DFT results

MgZrCoRh [P-42m] | DFT (LDA) | electronic density of states near the Fermi level (within about 0.4 eV): 0.434 states/eV per atom
intermetallic CaPd<sub>6</sub>Bi [#65], P4/mmm atomic arrangement | DFT-PBEsol | electronic density of states near the Fermi level (within about 0.4 eV): 0.562 states/eV per atom
Ta<sub>6</sub>S (tantalum sulfide) [#2] | DFT-PBEsol | electronic density of states near the Fermi level (within about 0.4 eV): 0.647 states/eV per atom | Hill shear modulus: 80.35 GPa | E<sub>VRH</sub>: 214.0 GPa | Poisson's ratio (Voigt–Reuss–Hill average): 0.332 | polycrystalline P-wave velocity: 4.539 km s⁻¹ | transverse sound velocity v<sub>t</sub> of the polycrystalline aggregate: 2.278 km s⁻¹
Mn<sub>3</sub>Cr<sub>5</sub>Fe<sub>3</sub>Si<sub>5</sub> (manganese chromium iron silicide) [#160], +1.5% isotropic strain within the (0001) plane | DFT-PBEsol (remark: doubtful: the cells may be in different spin or electronic states, so their differences needn't come from the stated change) | electronic density of states near the Fermi level (within about 0.4 eV): 0.893 states/eV per atom
TaW<sub>3</sub>S<sub>4</sub>Se<sub>4</sub> [#44], under biaxial strain of -2.4% in the (010) plane, other dimensions fixed | rVV10 | electronic density of states near the Fermi level (within about 0.4 eV): 0.346 states/eV per atom | E<sub>strain</sub>: 17.86 meV atom⁻¹ | direction-averaged in-plane stress σ<sub>ip</sub> (positive for tension): -6.009 GPa
InAl5P3Sb3 [P3m1] | r²SCAN-L | electronic density of states near the Fermi level (within about 0.4 eV): 0.054 states/eV per atom
intermetallic MnFe<sub>2</sub>Ni<sub>2</sub>Ir<sub>7</sub> [#35] | DFT-PBEsol | electronic density of states near the Fermi level (within about 0.4 eV): 1.145 states/eV per atom | spin polarization near the Fermi level: 2.93 % | largest on-site spin moment: 2.361 μB
Sr4Ni5Pd3Sn2Ge6 [Fmm2] | DFT-r2SCAN | electronic density of states near the Fermi level (within about 0.4 eV): 0.563 states/eV per atom